{"formula": "barium strontium silver arsenide (BaSrAg₂As₂)", "sg": "P-3m1, #164", "case": "p-type carriers", "xc": "r2SCAN+SOC", "remark": "The undoped crystal's own electrons and holes change the coefficient by 10 μV/K or more up to 10¹⁸ per cm³ at 600 K and up to 10¹⁹ at 900 K, and the second set's often at heavier doping and lower temperature too. Those values hang on the gap, and on giving electrons and holes the same relaxation time. r2SCAN usually makes a gap too narrow. HSE06 gives these bands a gap of 0.52 eV", "maximum S²σ/τ at 300 K [×10¹⁰ W/(m K² s)]": 4.3, "maximum S²σ/τ at 600 K [×10¹⁰ W/(m K² s)]": 13, "maximum S²σ/τ at 900 K [×10¹⁰ W/(m K² s)]": 23}
{"formula": "strontium silver telluride (SrAg₂Te₂)", "sg": "P-3m1, #164", "case": "p-type carriers", "xc": "r2SCAN+SOC", "maximum S²σ/τ at 300 K for abs(S) ≥ 100 μV/K [×10¹⁰ W/(m K² s)]": 5.3}
{"formula": "copper hafnium telluride (Cu₄HfTe₄)", "sg": "I-42m, #121", "case": "mobile electrons", "xc": "HSE06+SOC", "maximum S²σ/τ at 300 K [×10¹⁰ W/(m K² s)]": 11, "maximum S²σ/τ at 600 K [×10¹⁰ W/(m K² s)]": 28, "maximum S²σ/τ at 900 K [×10¹⁰ W/(m K² s)]": 43}
{"formula": "Bi2MgS4", "sg": "C2/m", "case": "electrons", "xc": "HSE06+SOC", "maximum S²σ/τ at 300 K [×10¹⁰ W/(m K² s)]": 9.8, "maximum S²σ/τ at 600 K [×10¹⁰ W/(m K² s)]": 14, "maximum S²σ/τ at 900 K [×10¹⁰ W/(m K² s)]": 17}
{"formula": "2H-silver indium oxide", "sg": "P6₃/mmc, #194", "case": "p-type carriers", "xc": "HSE06+SOC", "maximum S²σ/τ at 300 K [×10¹⁰ W/(m K² s)]": 48, "maximum S²σ/τ at 600 K [×10¹⁰ W/(m K² s)]": 80, "maximum S²σ/τ at 900 K [×10¹⁰ W/(m K² s)]": 100}
{"formula": "YAlTiO5", "sg": "Pbam", "case": "holes", "xc": "HSE06+SOC", "remark": "The holes are so heavy that they may hop rather than move in bands, which the calculation assumes", "maximum S²σ/τ at 300 K [×10¹⁰ W/(m K² s)]": 11, "maximum S²σ/τ at 600 K [×10¹⁰ W/(m K² s)]": 12, "maximum S²σ/τ at 900 K [×10¹⁰ W/(m K² s)]": 14}
{"formula": "HgAg₂GeTe₃Se", "sg": "Cm, #8", "case": "mobile electrons", "xc": "HSE06+SOC", "maximum S²σ/τ at 300 K for abs(S) ≥ 100 μV/K [×10¹⁰ W/(m K² s)]": 2.1, "maximum S²σ/τ at 600 K for abs(S) ≥ 100 μV/K [×10¹⁰ W/(m K² s)]": 14}
{"formula": "SnBa₂OF₆", "sg": "Cc, #9", "case": "p-type carriers", "xc": "r2SCAN+SOC", "remark": "The holes are so heavy that they may hop rather than move in bands, which the calculation assumes", "maximum S²σ/τ at 300 K [×10¹⁰ W/(m K² s)]": 6.4, "maximum S²σ/τ at 600 K [×10¹⁰ W/(m K² s)]": 6.2, "maximum S²σ/τ at 900 K [×10¹⁰ W/(m K² s)]": 5.5}
{"formula": "calcium gallium aluminum selenide (CaGaAlSe₄)", "sg": "P4/nbm, #125", "case": "mobile electrons", "xc": "HSE06+SOC", "maximum S²σ/τ at 300 K for abs(S) ≥ 100 μV/K [×10¹⁰ W/(m K² s)]": 9.3}
{"formula": "silica", "sg": "I-42d, #122", "case": "mobile electrons", "xc": "HSE06+SOC", "maximum S²σ/τ at 300 K [×10¹⁰ W/(m K² s)]": 3.1, "maximum S²σ/τ at 600 K [×10¹⁰ W/(m K² s)]": 8.6, "maximum S²σ/τ at 900 K [×10¹⁰ W/(m K² s)]": 16}
{"formula": "Zn₃TeS₂", "sg": "Cc, #9", "case": "p-type carriers", "xc": "r2SCAN+SOC", "maximum S²σ/τ at 300 K [×10¹⁰ W/(m K² s)]": 7.1, "maximum S²σ/τ at 600 K [×10¹⁰ W/(m K² s)]": 20, "maximum S²σ/τ at 900 K [×10¹⁰ W/(m K² s)]": 32}
{"formula": "SnZn₂SiN₄", "sg": "I-4, #82", "case": "mobile electrons", "xc": "HSE06+SOC", "maximum S²σ/τ at 300 K [×10¹⁰ W/(m K² s)]": 2.0, "maximum S²σ/τ at 600 K [×10¹⁰ W/(m K² s)]": 5.5, "maximum S²σ/τ at 900 K [×10¹⁰ W/(m K² s)]": 9.8}
{"formula": "Ca2Hf7O16", "sg": "R-3", "case": "holes", "xc": "r2SCAN+SOC", "maximum S²σ/τ at 300 K [×10¹⁰ W/(m K² s)]": 6.8, "maximum S²σ/τ at 600 K [×10¹⁰ W/(m K² s)]": 12, "maximum S²σ/τ at 900 K [×10¹⁰ W/(m K² s)]": 16}
{"formula": "C₁₆H₆O₈Pb₂", "sg": "C2/m, #12", "case": "p-type carriers", "xc": "HSE06+SOC", "maximum S²σ/τ at 300 K [×10¹⁰ W/(m K² s)]": 8.8, "maximum S²σ/τ at 600 K [×10¹⁰ W/(m K² s)]": 13, "maximum S²σ/τ at 900 K [×10¹⁰ W/(m K² s)]": 15}
{"formula": "ZnMgSi₂P₄", "sg": "I-4, #82", "case": "mobile electrons", "xc": "r2SCAN+SOC", "maximum S²σ/τ at 300 K [×10¹⁰ W/(m K² s)]": 7.7, "maximum S²σ/τ at 600 K [×10¹⁰ W/(m K² s)]": 24, "maximum S²σ/τ at 900 K [×10¹⁰ W/(m K² s)]": 50}
{"formula": "calcium indium fluoride (CaIn₂F₈)", "sg": "C2/m, #12", "case": "p-type carriers", "xc": "r2SCAN+SOC", "remark": "The holes are so heavy that they may hop rather than move in bands, which the calculation assumes", "maximum S²σ/τ at 300 K [×10¹⁰ W/(m K² s)]": 13, "maximum S²σ/τ at 600 K [×10¹⁰ W/(m K² s)]": 13, "maximum S²σ/τ at 900 K [×10¹⁰ W/(m K² s)]": 12}